DFT-r2SCAN gives Cl substituting for Sc at the Σ11 (113)[1-10] symmetric tilt grain boundary in L12 Al3Sc (most stable site, one solute atom per 1.11 nm²) a r_min(Cl–Sc) measured from the solute of 2.38 angstrom, a r_min(Cl–Al) measured from the solute of 2.87 angstrom, a Bader charge of solute Cl of -0.96 e and a Voronoi volume of the Cl solute of 18.5 Å^3.

DFT-PBEsol predicts that a Sc interstitial (Sc_i) in ScAl (Pm-3m) (remark: the same calculation in r2SCAN missed its lab check on diffusion in compounds; its lowest form is Sc on Al's site plus Al interstitial; a lower path may exist) has a migration energy of 1.06 eV, a diffusion activation energy Q, E_f + Em, stoichiometric composition at 300 °C of 4.93 eV and an activation energy for migration, measured from the lowest-lying metastable configuration on the path of 0.83 eV.

vdW-DF2 gives BuNH2 adsorbed on W(110), with half a layer of O in threefold hollows (2×1) (coverage 0.88 per nm², intact) a shortest adsorbate–surface N–W distance of 2.42 angstrom.

r2SCAN ΔSCF on r2SCAN+rVV10 geometries gives a surface Si atom (bonded to 3 O, and to O of the adsorbate; 1.5 Å below the adsorbate-free surface's top heavy atom) beside reacted Si(OEt)4 (split into C6H15O3Si (on O) and C2H5O (on Si)) on dehydrated a-SiO2 (strained, exposed Si sites, 1.4 free OH nm⁻²) (coverage 0.69 per nm²) (remark: its lab check passed, but had no case like this; one small patch, and a learned potential made the glass; the surface is metastable, as it has a lower form; other products may be lower) an EB(Si 2p3/2) (adsorbate-free surface E_vac = 0, calibrated to one experimental line) of 109.03 eV, a Si 2p3/2 BE shift from the substrate signal of 0.22 eV, a Si 2p3/2 initial-state shift vs. the substrate line of 0.33 eV and a final-state contribution to the Si 2p3/2 core-level shift relative to the substrate peak of -0.11 eV.

PBE0-D3(BJ)//ωB97X-D3(BJ) gives the gas-phase dissociative ionization e⁻ + Zn(EtCp)2 → Zn(EtCp)⁺ + EtCp + 2 e⁻ (remark: not checked against measurements) a 0 K thermochemical threshold energy of 9.82 eV.

DFT-r2SCAN gives Re substituting for Rh at the (111) coherent twin boundary in Rh (Fm-3m) (remark: not checked against measurements) an E_seg at the site nearest the fault plane, negative for binding of -0.069 eV and a segregation energy at the lowest-energy site near the fault (negative = bound) of -0.075 eV.

optB88-vdW//rev-vdW-DF2 gives CHCCHCHC adsorbate on Al-terminated γ-TiAl (110) (remark: the same calculation in rev-vdW-DF2 missed its lab check) a ΔE_form (ref. CH4(g) and H2(g)) of 5.10 eV.

ωB97X-D3(BJ) gives gaseous ReO3Cl⁻ (doublet, anion of: chlorotrioxorhenium) a Hirshfeld charge of the rhenium atom of 0.57 e, a least positive Hirshfeld partial charge among the oxygen atoms of -0.45 e, a most positive O net atomic charge by Hirshfeld partitioning of -0.41 e, a Hirshfeld charge of the chlorine atom of -0.30 e, a spin population (Hirshfeld) of the rhenium atom of 0.60 and a lowest Hirshfeld spin population (Nα − Nβ) on one O atom of 0.01.

r2SCAN+rVV10//rev-vdW-DF2 predicts that MoOCl3 on Si-terminated tetragonal MoSi2(112) (remark: the same calculation in rev-vdW-DF2 missed its lab check; some starts fell apart, so it may be short-lived) has an energy of adsorption (negative = exothermic) of -3.37 eV and a formation energy ΔEf with respect to solid molybdenum and gaseous HCl, H2O and H2 of -3.84 eV.

RPBE on rescaled r2SCAN geometries gives interstitial O paired with Si substituting for Al in Al (Fm-3m) (108-site supercell) (remark: not checked against measurements; takes r2SCAN's k-mesh correction, which is too large for this functional; may not be converged with the k-mesh; only an order of magnitude, with no vibrational entropy) a log₁₀ Keq for the pairing reaction X + Y ⇌ XY at 100 °C (dilute limit, concentrations normalized per host atom) of 1.3 and a log₁₀ Keq for the pairing reaction X + Y ⇌ XY at 400 °C (dilute limit, concentrations normalized per host atom) of 1.2.

transition-state theory on r2SCAN+rVV10 gives the reaction O-H* + MoOF4 → O-MoF4(OH)* on OH-covered wurtzite CoO(0001) (5.7 bridging OH/nm²) as a model for the native oxide on Co (1.40 nm² cell, gas at 10 Pa) (remark: this method missed its lab check on sticking probabilities; a higher saddle may lie on the way; includes a rearrangement of the surface; other bonds change too; with estimated vibrations) a log10(A / s⁻¹) for the reaction from the adsorbed state at 250 °C of 13.2 and a log10 of the forward rate constant from the adsorbed state (s⁻¹) at 250 °C of 6.1.

rev-vdW-DF2 predicts that an ordered monolayer of the thiol C10H5F17S (R-SH → RS* + ½ H2, R = 1H,1H,2H,2H-perfluorodecyl) on clean Au(111) (3.43 molecules per nm², 1 per cell) (remark: not checked against measurements; without the metal adatoms that real thiolates bind; without the herringbone reconstruction) has a grafting energy per molecule from the vapour onto the ungrafted surface (favourable when negative) of -1.22 eV and an energy change per unit area on reaction of the gas with the uncoated surface (negative if energy is released) of -4.2 eV/nm².

PBEsol + Boltzmann transport gives fluorite CoSi2(110) with 8.3 O atoms per nm², deposited at random and annealed (mean of 2 samples, 120 Å² surface cell) (remark: the same calculation in r2SCAN missed its lab check on pure metals; the bare face reconstructs in this cell) a diffuse scattering fraction 1 - p (0 for specular scattering) of 0.829, a surface-scattering contribution to the resistivity–thickness product per surface, thick-film limit, averaged over current directions of 14.07 μΩ cm nm, a Δρ·d per surface, thick-film limit, I ∥ [1-10] of 15.09 μΩ cm nm and a Δρ·d per surface, thick-film limit, I ∥ [001] of 13.05 μΩ cm nm.

r2SCAN+rVV10 predicts that a rearranged form of amorphous Si3N4 with NH2 and NH, after adsorbing 1.7 HCl per nm² (1.16 nm² cell) (remark: a rebuilt layer, which a real surface needn't reach; one patch of a glass that a learned potential made) has a ⟨q_Bader⟩, added H, CN_N = 1 of 0.43 e and a mean H-N bond length for added hydrogen bonded to 1 N of 1.012 angstrom.

DFT-r2SCAN gives monoclinic ZrO2 (P21/c) alloyed with La and Ta at 3.12% and 3.12% of the metal sites, respectively (stress-free, one quasi-random Zr30LaTaO64 cell) (remark: not checked against measurements) a shortest axis of the pseudocubic unit cell of 5.168 angstrom, a second-longest pseudocubic lattice parameter of 5.239 angstrom and a longest pseudocubic lattice constant of 5.337 angstrom.

ωB97M-V/SMD//B3LYP-D4 predicts that the hydrolytic scission of the Si–N linkage of Si(OSiH3)2(OH)-NHSiH3, a molecular model of silicon oxynitride, facilitated by H3PO4 in aqueous medium (3 further explicit waters, etchant at 1 mol/L, associative path) (remark: this method missed its lab check; in ωB97M-V/SMD it lies below a neighboring minimum, so is no barrier from that side) has a Gibbs free energy of the second transition state (H transfer) relative to the separated reactants at 25 °C of 35.9 kJ mol⁻¹ and a G(TS3, Si-N breaking) − ΣG(isolated reactants) at 25 °C of 29.3 kJ mol⁻¹.